First-principles data

| Crystal | Symmetry | Functional | κ_lat at 300 K from Slack's equation [W/m-K] |
|---|---|---|---|
| ordered Ga0.25Al0.75N | Pm | Slack's formula on r²SCAN's elastic constants | 41.8 |
| SnMgCu2Te4 | I-42m | Slack's formula on r²SCAN+rVV10's elastic constants | 1.6 |